DFT results

Task: estimate the r²SCAN result for Ta2CuP (space group P21/m).
Answer: L* (CIELAB colour) 77, CIE a* 0.00, CIELAB b* 2 and CIELAB chroma C* 2

Task: estimate the r²SCAN result for Sr2Au3Ga4Bi (space group P-4m2).
Answer: L* (CIELAB colour) 80, CIE a* 2, CIELAB b* 2 and CIELAB chroma C* 2

Task: estimate the r²SCAN result for H-phase Ti2AlN.
Answer: L* (CIELAB colour) 74, CIE a* -3, CIELAB b* -5 and CIELAB chroma C* 6

Task: estimate the r²SCAN result for Sr2Zn3In4Al (space group P-4m2).
Answer: L* (CIELAB colour) 81, CIE a* 4, CIELAB b* -1 and CIELAB chroma C* 4